reaction Ru(cymene)(tmm)* → Ru(cyclo[C(C(CH3)2)CHCHC(CH3)CHCH])(tmm)* + H* on Ru(0001) precovered with 3.8 NH per nm², 1.59 nm² cell, cymene: p-cymene, tmm: trimethylenemethane | rev-vdW-DF2 (remark: this method missed its lab check on clean surfaces' barriers) | activation barrier relative to the adsorbed reactant: 0.37 eV | difference in gas-referenced transition-state energy between the covered and clean surfaces (covered − clean): 1.00 eV
MoI* + * → Mo* + I* on Si-terminated Mo₅Si₃(110), with * a surface site | optB88-vdW//rev-vdW-DF2 (remark: the same calculation in rev-vdW-DF2 missed its lab check) | activation barrier relative to the adsorbed reactant: 1.16 eV
reaction (Cp)* → cyclo[CCHCHCHCH]* + H* on Ir(111) precovered with 3.9 N per nm², surface cell area 1.03 nm² | r2SCAN+rVV10//rev-vdW-DF2 (remark: the same calculation in rev-vdW-DF2 missed its lab check on clean surfaces' barriers) | activation barrier relative to the adsorbed reactant: 1.20 eV | reverse E_a relative to isolated adsorbed products: 0.61 eV | difference in gas-referenced transition-state energy between the covered and clean surfaces (covered − clean): 0.50 eV
bond-breaking step CH₃CH(CH₃)OH* → CH₃CH(CH₂)OH* + H* on fluorine-precovered rhodium (111), 9.9 F nm⁻², surface cell area 1.01 nm² | optB88-vdW//rev-vdW-DF2 (remark: the same calculation in rev-vdW-DF2 missed its lab check on clean surfaces' barriers) | activation barrier relative to the adsorbed reactant: 0.88 eV | difference in gas-referenced transition-state energy between the covered and clean surfaces (covered − clean): -0.72 eV